First-principles data

- a 2-atom Sb cluster on bare RuO2(110), lowest flat-lying form: DFT-PBEsol (remark: the slab's magnetism may be an artefact) shortest Sb-Sb distance within the cluster 2.91 Å, shortest distance to a surface O atom 2.06 Å, net Bader charge on the cluster 1.25 e, net Hirshfeld spin moment on the cluster 0.0 μB, adhesion energy against the free cluster frozen in this shape (positive if bound) 4.38 eV